Simulation summary

Ti in place of Si at the coincidence-lattice heterointerface of C54 TiSi2(001) and N-terminated wurtzite AlN(000-1), 1 antisite/0.79 nm², supercell matching 4:9 surface cells, rotation θ = 0.1°, ε(AlN) = 2.5%, 1.9%, with a < b < c by r2SCAN (remark: not checked against measurements; an idealized interface, with no sites tried inside the AlN; the conductor would break within itself first; the fracture surfaces are metastable) -> free-surface segregation energy in TiSi2, antisite on the TiSi2 fracture surface, referenced to a bulk substitutional site (negative if bound) -1.93 eV